DFT results

compound & symmetry & system & theory & result \\
\hline
VHfTi$_{2}$Ge$_{4}$Si$_{4}$ & C222 & - & PET-MAD-S 1.6 (machine-learned potential) & transverse speed of sound in a polycrystal 3.779 km/s; elastic Debye temperature 504.1 K \\
ordered Si$_{0.5}$Ge$_{2.5}$N$_{4}$ & Pm & carbon incorporated on the nitrogen sublattice (site 4 of 8), site fraction 1/16 & DFT-PBEsol & substitution energy 2.9 eV \\
Hf$_{2}$N$_{2}$ClBr & R3m & neutral hafnium-site vacancy (site 2 of 2), 24 atoms/cell & vdW-DF-C09 & calculated widest gap near the Fermi level 1.982 eV; calculated gap between filled and empty levels 0.104 eV \\
VTiC$_{2}$ & R-3m & - & SevenNet-l3i5 (machine-learned potential) & volume 10 Å³/atom \\